DFT results

At the r²SCAN+rVV10 level, tetragonal Ag8Cu8Zn7ZrSn8Se32 (space group I-4, No. 82) shows a magnetic moment of 0.00 μB per atom.
According to DFT-r2SCAN, triclinic Na4SeO5 (space group P-1, No. 2) has a bulk modulus of 54 GPa.